CaMnCl4 in I41/a was studied in r2SCAN+U+rVV10, where its mean atomic volume equals 23.9 Å³/atom.
Within HSE06 hybrid DFT, SrMgF4 in P21 is found to have a computed smallest direct gap of 9.09 eV.
Within RPBE, the (111) surface of Sc5Ge2 in C2/c is found to have an adsorption energy of atomic nitrogen at the GGA-RPBE level of -2.70 eV.
Within HSE06 hybrid DFT, La2MgNiO6 in R-3 is found to have a mean atomic volume of 11.3 Å³/atom.
The (01-18) surface of Sc3Fe7B2 in R-3m was studied in r2SCAN meta-GGA, where its WF equals 3.89 eV.
Within r2SCAN meta-GGA, Pb15HfZr16O48 in Cm is found to have an enthalpy of formation of -2.72 eV atom⁻¹.
Within HSE06+D3, Sn2Sb2Te5 in P-3m1 is found to have an enthalpy of formation of -0.21 eV atom⁻¹.
The (11-1) surface of AuV47N24 in Cm was studied in r2SCAN meta-GGA, where its γ_surf equals 2.47 J m-2.
Al2Te2Se in Imm2 was studied in the study of doping limits (r2SCAN+rVV10, against HSE06's band edges), where its p-type doping limit above the VBM equals 0.21 eV.
Within r2SCAN meta-GGA, Se_i in Zr3GaO in Cmcm is found to have a ΔV on adding one Se atom of 31.0 Å^3 and a change in total cell magnetisation on addition of one selenium atom of 0.00 Bohr magnetons.
The (100) surface of BaDy2O4 in Pnma was studied in r2SCAN meta-GGA, where its γ_surf equals 0.98 J m-2.
Within the study of adsorption in HSE06+D4 (starting from r2SCAN's structures), the (100) surface of BiNiSe in P213 is found to have a HSE06+D4 adsorption energy of hydrogen of 0.06 eV, a HSE06-D4 adsorption energy of CO of -0.77 eV and an E_ads(H) − E_ads(CO) (HSE06+D4) of 0.83 eV.
Within r2SCAN meta-GGA, the (10-14) surface of Y2Ti2Co15 in R-3m is found to have a γ_surf of 2.25 J m-2.
Within r2SCAN+rVV10, InSbSe in C2/m is found to have a modulus of rigidity of 12 GPa and an elastic modulus of 30 GPa.
Within DFT (PBEsol), AlZr3N2 in P63/mmc is found to have an enthalpy of formation of -1.44 eV atom⁻¹.
Within HSE06 hybrid DFT, CaAsP2 in P-1 is found to have a density of 3.47 g/cm³ and an energy above the convex hull of competing phases of 39 meV atom⁻¹.
Within r2SCAN+rVV10, RuCd3In8Sn4As16 in I-4m2 is found to have an enthalpy of formation of -0.22 eV atom⁻¹.
The (100) surface of PdSe in P42/mbc was studied in r2SCAN meta-GGA, where its γ_surf equals 0.70 J m-2.
Within r2SCAN meta-GGA, a neutral Al vacancy in Heusler Pd2MnAl in Fm-3m is found to have a change in net magnetic moment per vacancy of 0.58 Bohr magnetons.
Within r2SCAN meta-GGA, the (02-21) surface of Ca4Mg3 in R-3 is found to have a WF of 2.87 eV.
ordered Cd0.75Zn0.25S in P-43m was studied in G0W0@r2SCAN, where its computed QP gap at the G0W0 level equals 2.60 eV.
CuCd2GaS4 in I-4 was studied in r2SCAN meta-GGA, where its density equals 4.65 g/cm³, its energy above the convex hull of competing phases equals 13 meV atom⁻¹ and its atomization energy per atom equals 3.33 eV atom⁻¹.
V_O⁰ in Sr2HoIrO6 in C2/m (oxygen chemical potential at its upper limit) was studied in r2SCAN meta-GGA, where its defect formation energy equals 3.98 eV.
BaCa(CO3)2 in P321 was studied in r2SCAN meta-GGA, where its modulus of rigidity equals 28 GPa and its elastic modulus equals 74 GPa.